{"formula": "aluminum nitride (AlN)", "case": "Al-site Be paired with Al-site Be (Be_Al–Be_Al), charge -1, spin 1/2, about Cs symmetry, nucleus: Al with 4 N at 1.87 to 1.91 Å, 1.88 Å from the atom with the most spin, mean of 2 alike", "xc": "r2SCAN on HSE06 geometries", "remark": "the isotropic part lacks core polarization", "²⁷Al isotropic hyperfine coupling constant [MHz]": -30.5, "²⁷Al anisotropic hyperfine constant b (A∥ = a + 2b) [MHz]": 0.80}
{"formula": "alpha-Al2O3", "sg": "R-3c", "case": "Y on Al's site next to interstitial O, charge +2, spin 1, about C1 symmetry, nucleus: Al with 6 O at 1.80 to 2.04 Å, 3.19 Å from the atom with the most spin", "xc": "r2SCAN on HSE06 geometries", "remark": "the isotropic part lacks core polarization", "²⁷Al isotropic hyperfine coupling constant [MHz]": 6.80, "²⁷Al anisotropic hyperfine constant b (A∥ = a + 2b) [MHz]": 2.15}